C2 Cu1 Li1 V4 in P-6m2, on the lattice of V4AuCuC2 / SCAN / N(E) within ~0.2 eV of E$_{F}$: 0.770 states/eV per atom
ordered NbAs$_{0.5}$P$_{0.5}$ in Pc, +3.6% shear strain between [100] and [010] / DFT (r2SCAN) / lowest q = 0 optical phonon frequency ν$_{opt}$ (minus sign if imaginary): 141.3 cm⁻¹
sodium tetrathiotantalate in I-42m / DFT (PBEsol) / formation energy from the elements: -1.09 eV per atom
ordered Sc$_{0.5}$Al$_{0.5}$N in C2/m / B3PW91 / calculated E$_{g}$^dir: 3.216 eV
IrAgCu3 in Cm, +3.6% biaxial strain in the (001) plane / DFT (r2SCAN) / V/N: 13.9 Å³/atom
Ge1 In1 La1 in P3m1 / PET-OMAD-S (machine-learned potential) / bulk modulus B$_{0}$: 49 GPa
Ba3Pd3Zn3AlSi2 in Cm / DFT (PBEsol) / lowest q = 0 optical phonon frequency ν$_{opt}$ (minus sign if imaginary): 49.02 cm⁻¹
TiNbAl2 in Pmn21 / HSE12s / calculated E$_{gap}$: 0.00 eV